Simulation summary

According to r2SCAN meta-GGA, hexagonal Ca-Sc-Al compound CaSc5Al3 in #193 has a saturation magnetisation μ_0M_s of 0.090 T and a spin polarization at E_F of 57 %.
At the r2SCAN meta-GGA level, orthorhombic bismuth magnesium vanadium oxide (BiMg2VO6) in #62 shows a number of electrons in occupied 2p states per O atom of 5.1 and a centroid of the occupied O 2p PDOS (E_VBM = 0) of -2.09 eV.
According to r2SCAN meta-GGA, orthorhombic Hf-Ru-Ir compound Hf6Ru5Ir in #71 has an average atomic basin volume of hafnium from Bader analysis of 12.7 Å^3, an average atomic basin volume of ruthenium from Bader analysis of 20.7 Å^3 and an average atomic basin volume of iridium from Bader analysis of 23.2 Å^3.
According to r²SCAN+rVV10, trigonal Fr3ICl2 in #164 has an E_form of -2.03 eV per atom.